First-principles data

Task: estimate the PET-OMAD-S (machine-learned potential) result for the (010) surface of LaYO3 in P21/m (7.6 Å film).
Answer: surface energy σ 1.14 J/m²

Task: estimate the PBE result for GaAlSb2 in Pmc21.
Answer: atomic volume 30.1 Å3/atom

Task: estimate the r2SCAN+rVV10 result for the Cu3Ni(111) surface in Pm-3m (d_slab = 4.1 Å) (remark: doubtful: it includes the strain energy of another functional's geometry).
Answer: surface energy σ 2.01 J/m²

Q: What does r2SCAN give for Cu substituting for Ni in NiSbS in P213 (1 in 8)?
A: The electronic density of states near the Fermi level (within about 0.4 eV) is 0.385 states/eV per atom.

Task: estimate the PBE result for the MgCdSe2(11-20) surface in R-3m (d_slab = 7.9 Å).
Answer: ionization potential (IP) 5.03 eV

Measurements on SiC (F-43m) find a shear modulus of 186 GPa (β), a Young's modulus of 414 GPa (polycrystal, chemically vapor-deposited), a Poisson's ratio of 0.21 (CVD, 99.9995% pure), a longitudinal speed of sound of 11.2 km/s (cubic) and a Debye temperature of 1200 K (3C, quoted as acoustic-phonon Debye temperature, approximate). Measurements on SiC (phase not stated) find a transverse speed of sound of 7.6 km/s (macroscopically isotropic).
Task: estimate the PBE result for 3C-SiC in F-43m.
Answer: shear modulus (VRH average) 191.6 GPa, isotropic Young's modulus in the Voigt–Reuss–Hill (VRH) scheme 442.3 GPa, Poisson's ratio (Hill) 0.154, isotropic aggregate VP 12.13 km s⁻¹, transverse elastic wave velocity in the polycrystal 7.756 km s⁻¹ and Debye characteristic temperature from elastic data 1160 K

Task: estimate the LDA result for a 2D sheet of 1T-HfSe2 in P-3m1 (3L).
Answer: ionization potential (IP) 5.68 eV

Task: estimate the rev-vdW-DF2 result for a sheet of Ni2Cl3Br in C2/m (1 layer).
Answer: average electron effective mass 1.77 m0

Q: What does PBE+D3(BJ) give for Bi2O2BrCl in Imma?
A: The total (electronic + ionic) dielectric constant is 41.7.

Q: What does r2SCAN give for the (110) surface of zinc-blende SnC in F-43m (3.6 Å film, hydrogen-capped)?
A: The ionization potential (IP) is 5.14 eV.

Q: What does vdW-DF-cx give for a neutral P monovacancy in InAlPSb in P3m1 (36-atom simulation cell) (remark: doubtful)?
A: The total spin moment ms of the cell is 0.160 Bohr magnetons and the largest single-site spin moment (m_max) is 0.021 Bohr magnetons.

Task: estimate the MACE-MPA-0 (machine-learned potential) result for the (110) surface of L10 PtFe in P4/mmm (5.7 Å film).
Answer: surface energy σ 2.06 J/m²